Calculated properties

nickel(II) tungstate (NiWO4) [P2/c]
functional: derived from the RPA on the spins' coupling (on r²SCAN+U's orbitals)
ΔE_RPA = E(FM) − E(lowest antiparallel order): 7.3 meV per magnetic atom